Simulation summary

| formula | system | method | remark | initial-state ΔBE(Ga 1s) vs. the Ga mean in the defect-free film [eV] | Ga 1s binding energy shift without final-state effects, relative to the same atom in the absence of the defect [eV] |
|---|---|---|---|---|---|
| amorphous indium gallium oxide with an atomic In:Ga ratio of 1:2 | Ga atom (bonded to 4 O; 3.80 Å from the defect) at interstitial H (charge +1; as a hydroxyl; nearest metals Ga at 2.4 Å, In at 2.8 Å, Ga at 2.8 Å, In at 3.0 Å and Ga at 3.1 Å) | r²SCAN | not checked against measurements; a learned potential made the glass; without the cell's charged background, about 0.2 eV higher per unit of positive charge; with the core hole its sign may differ | -0.17 | -0.02 |
| amorphous Ga-Zn oxide (Ga:Zn = 2:1) | Ga atom (bonded to 4 O; to 5 O without the defect; 3.70 Å from the defect) at interstitial H (charge +1; as a hydroxyl; nearest metals Ga at 2.4 Å, Ga at 2.5 Å, Zn at 2.5 Å, Ga at 2.6 Å and Ga at 3.4 Å) | r²SCAN | not checked against measurements; a learned potential made the glass; includes a lasting rearrangement of the glass; without the cell's charged background, about 0.2 eV higher per unit of positive charge; with the core hole its sign may differ | 0.12 | 0.15 |
| amorphous gallium zinc oxide with an atomic Ga:Zn ratio of 1:1 | Ga atom (bonded to 4 O; 3.98 Å from the defect) at an O vacancy holding two H (charge +2; as one H on metal and a hydroxyl; the missing O was bonded to 2 Ga and 1 Zn; nearest metals Ga at 1.7 Å, Ga at 1.9 Å, Zn at 2.3 Å, Zn at 2.7 Å and Ga at 3.4 Å) | r²SCAN | not checked against measurements; a learned potential made the glass; without the cell's charged background, about 0.2 eV higher per unit of positive charge; with the core hole its sign may differ | 0.02 | 0.07 |
| amorphous gallium zinc oxide with an atomic Ga:Zn ratio of 5:1 | Ga atom (bonded to 5 O; 3.88 Å from the defect) at an O vacancy (charge 0; the missing O was bonded to 3 Ga; nearest metals Ga at 1.5 Å, Ga at 1.6 Å, Ga at 2.2 Å, Ga at 3.1 Å and Zn at 3.5 Å) | r²SCAN | not checked against measurements; a learned potential made the glass; with the core hole its sign may differ | 0.40 | 0.08 |
| amorphous multicomponent oxide with In, Ga and Zn cations in a mole ratio of 1:4:1 | Ga atom (with a share of the trapped electrons; neighbours O at 1.88, 1.95 and 1.95 Å; nearest metal In at 3.01 Å; 1.35 Å from the defect) at an O vacancy (charge 0; the missing O was bonded to 1 In and 2 Ga; nearest metals Ga at 1.3 Å, In at 1.9 Å, Ga at 2.0 Å, Zn at 3.3 Å and Ga at 3.4 Å) | r²SCAN | not checked against measurements; a learned potential made the glass; with the core hole its sign may differ | 0.16 | 0.07 |
| amorphous In-Ga oxide (In:Ga = 1:5) | Ga atom (bonded to 4 O; 3.79 Å from the defect) at an O vacancy (charge +2; the missing O was bonded to 3 Ga; nearest metals Ga at 1.8 Å, Ga at 1.9 Å, Ga at 3.3 Å, Ga at 3.5 Å and Ga at 3.6 Å) | r²SCAN | not checked against measurements; a learned potential made the glass; includes a lasting rearrangement of the glass; without the cell's charged background, about 0.2 eV higher per unit of positive charge; with the core hole its sign may differ | 0.39 | 0.14 |
| amorphous Ga2O3 | Ga atom (bonded to 5 O; 3.77 Å from the defect) at an O vacancy holding one H (charge -1; as H on metal; the missing O was bonded to 3 Ga; nearest metals Ga at 1.4 Å, Ga at 1.5 Å, Ga at 2.6 Å, Ga at 2.8 Å and Ga at 3.4 Å) | r²SCAN | not checked against measurements; a learned potential made the glass; the structure isn't a minimum in HSE06; metals trap two of the electrons; without the cell's charged background, about 0.2 eV higher per unit of positive charge; with the core hole its sign may differ | -0.13 | -0.01 |
| amorphous multicomponent oxide with In, Ga and Zn cations in a mole ratio of 3:1:1 | Ga atom (with a share of the trapped electrons; neighbours O at 1.87, 1.87 and 1.93 Å; nearest metal In at 2.65 Å; 3.41 Å from the defect) at interstitial H (charge -1; as a hydroxyl; nearest metals Ga at 2.4 Å, In at 2.5 Å, In at 2.6 Å, Ga at 2.9 Å and In at 3.1 Å) | r²SCAN | not checked against measurements; a learned potential made the glass; it may ionize in a larger cell; metals trap two of the electrons, and in HSE06 such forms are almost never as stable as charge +1; includes a lasting rearrangement of the glass; without the cell's charged background, about 0.2 eV higher per unit of positive charge; with the core hole its sign may differ | -0.03 | 0.23 |